We ran PBE on an atomically thin sheet of trigonal Sn2GeSe6 [P-31m] (number of layers: 1) and found that its average electron effective mass is 0.31 mₑ. We ran RPBE on rhombohedral KNaSb2O6 [R3] and found that its average electron effective mass is 0.45 mₑ.